Computed values

Formula & Symmetry & Case & Method & Remark & Defect formation energy [eV] \\
\hline
HfTa$_{2}$Si$_{2}$ & P4/mbm, No. 127 & neutral Si antisite on the Hf site ($\mathrm{Si_{Hf}}$), 40-atom supercell, referenced to the pure elements & PET-MAD-S 1.6 (machine-learned potential) & - & 3.08 \\
Zr$_{4}$GaGeC$_{2}$ & P$\bar{6}$m2, No. 187 & neutral Ge vacancy ($\mathrm{V_{Ge}}$), 32-atom supercell, referenced to the pure elements & DFT (r2SCAN) & doubtful & 2.31 \\
Sr2MgCu3As4 & P-4m2 & neutral As vacancy (site 1 of 3), 40-atom cell, from the pure elements & hybrid DFT (HSE06) & doubtful: it includes the strain energy of another functional's geometry & 0.70 \\
ZrP$_{2}$O$_{6}$F$_{2}$ & P$\bar{3}$, No. 147 & neutral F vacancy ($\mathrm{V_{F}}$), 33-atom supercell, referenced to the pure elements & rev-vdW-DF2 & - & 5.19 \\
PdAu3In3Sn3 & P3m1 & neutral Sn vacancy (4-fold site), 30-atom cell, from the pure elements & PET-OMat-S (machine-learned potential) & - & 1.00 \\
ZnO & Pm-3n & neutral O interstitial, 24-atom cell, Zn-rich & PET-OMat-S (machine-learned potential) & - & 4.07 \\
Pb$_{4}$S$_{3}$Te & Pm, No. 6 & neutral Te antisite on the S site ($\mathrm{Te_{S}}$) (site 1 of 3), 32-atom supercell, referenced to the pure elements & hybrid DFT (HSE06) & doubtful: it includes the strain energy of another functional's geometry & 0.26 \\
In3Ga4AlP8 & Pm & neutral P vacancy (site 2 of 8), 32-atom cell, from the pure elements & DFT (r2SCAN) & - & 4.05 \\
Zr$_{2}$TiSn$_{2}$Se$_{10}$ & P3m1, No. 156 & neutral Sn vacancy ($\mathrm{V_{Sn}}$) (site 2 of 2), 45-atom supercell, referenced to the pure elements & r2SCAN+rVV10+SOC & doubtful: it includes the strain energy of another functional's geometry & 2.95 \\
Nb$_{14}$ZnSn & P4/mmm, No. 123 & neutral Nb vacancy ($\mathrm{V_{Nb}}$) (site 5 of 5), 32-atom supercell, referenced to the pure elements & r2SCAN+D3(BJ)-ATM & - & 2.55 \\
Pt$_{4}$S$_{4}$Se$_{3}$Te & Pm, No. 6 & neutral S antisite on the Pt site ($\mathrm{S_{Pt}}$) (site 2 of 4), 24-atom supercell, referenced to the pure elements & r2SCAN+D3(BJ)-ATM & doubtful: it includes the strain energy of another functional's geometry & 2.60 \\
Ta$_{4}$Pt & I4/m, No. 87 & neutral Pt vacancy ($\mathrm{V_{Pt}}$), Ta-rich limit, 25-atom supercell & BEEF-vdW & doubtful: it includes the strain energy of another functional's geometry & 2.57 \\
Na$_{2}$BeGeAs$_{2}$ & P3m1, No. 156 & neutral Ge antisite on the As site ($\mathrm{Ge_{As}}$) (next to 3 Ge), 54-atom supercell, referenced to the pure elements & hybrid DFT (HSE06) & doubtful: it includes the strain energy of another functional's geometry & 1.45 \\
YAlSi & I4$_{1}$md, No. 109 & neutral Ar interstitial ($\mathrm{Ar_{i}}$), 30-atom supercell, referenced to the pure elements & hybrid DFT (HSE06) & doubtful: it includes the strain energy of another functional's geometry & 6.42 \\
Ti2RhC & R-3m & neutral Rh vacancy, 28-atom cell, from the pure elements & r2SCAN+SOC & doubtful: it includes the strain energy of another functional's geometry & 2.44 \\
Sr$_{2}$Mg$_{5}$Si$_{3}$ & P4mm, No. 99 & neutral Si vacancy ($\mathrm{V_{Si}}$) (site 2 of 3), 30-atom supercell, referenced to the pure elements & DFT (PBEsol) & - & 1.32 \\